[BEEF-vdW] HfFeAl5 (P4/mmm), at 5 GPa: average DOS within approximately ±0.2 eV of the Fermi level = 0.391 states/eV per atom
[GGA-PBEsol] TiCu2Al (Fm-3m), -2.4% biaxial strain in the (111) plane: average DOS within approximately ±0.2 eV of the Fermi level = 0.413 states/eV per atom, Fermi velocity averaged over the Fermi surface = 5.057 10⁵ m/s, energy difference ΔE with respect to the unstrained lattice = 17.41 meV per atom, average of the two in-plane principal stresses (tension taken as positive) = -8.602 GPa
[BEEF-vdW] RhNiAgIn3 (Amm2), +1% biaxial strain in the (001) plane: average DOS within approximately ±0.2 eV of the Fermi level = 0.482 states/eV per atom, average of the two in-plane principal stresses (tension taken as positive) = 1.383 GPa
[r2SCAN+rVV10] ordered GeCdSe0.5Te1.5 (P3m1), on the lattice of Ge2Zn2SeTe3: average DOS within approximately ±0.2 eV of the Fermi level = 0.283 states/eV per atom